Calculated properties

| Formula | Space group | Functional | Result |
|---|---|---|---|
| Rb2KRhCl6 (rubidium potassium rhodium chloride) | No. 164 | r2SCAN+rVV10 | stiffness matrix element C11 28.1 GPa; stiffness matrix element C12 7.9 GPa; stiffness matrix element C13 2.7 GPa; stiffness matrix element C33 22.8 GPa; stiffness matrix element C44 4.7 GPa; stiffness matrix element C14 0.8 GPa |
| K2Pb2O3 | I213 | DFT (r2SCAN) | stiffness matrix element C11 43.4 GPa; stiffness matrix element C12 15.0 GPa; stiffness matrix element C44 16.2 GPa |
| Ca1 Ge1 O3 | No. 2 | DFT (r2SCAN) | stiffness matrix element C24 15.7 GPa; stiffness matrix element C25 -1.2 GPa; stiffness matrix element C26 -1.6 GPa; stiffness matrix element C34 10.5 GPa; stiffness matrix element C35 1.1 GPa; stiffness matrix element C36 -2.9 GPa |
| Hf4AlSi4 (hafnium aluminum silicide) | No. 12 | DFT (r2SCAN) | stiffness matrix element C44 134 GPa; stiffness matrix element C55 77.5 GPa; stiffness matrix element C66 106 GPa; stiffness matrix element C15 17.5 GPa; stiffness matrix element C25 -7.6 GPa; stiffness matrix element C35 14.9 GPa |